Calculations on CsKAgAuCl₆ [No. 131] with PET-OMat-S (machine-learned potential) (remark: without LO-TO splitting) yield a maximum zone-center phonon frequency (no LO-TO splitting) of 248 cm⁻¹.

Calculations on MnFe₂Pt₂Co₇ [No. 25] with PET-OMat-S (machine-learned potential) (remark: without LO-TO splitting) yield a maximum zone-center phonon frequency (no LO-TO splitting) of 278 cm⁻¹.